formula, symmetry, theory, formation energy [eV atom⁻¹]
Sr2Ag2CTe, P-6m2, DFT (PBEsol), 0.03
Sb8Se3Te, P3m1, DFT-LDA, -0.10